SiMe3(NHSiMe3) adsorbed on α-quartz SiO2(0001) with 9.7 geminal silanols per nm², coverage 0.70 per nm², intact
functional: r2SCAN+rVV10
shortest H-bond distance r(H···N), surface O-H donor: 1.73 Å
largest Si-N bond length change upon adsorption: 0.031 Å
largest N-H bond length change upon adsorption: 0.011 Å
largest Si-C bond length change upon adsorption: -0.010 Å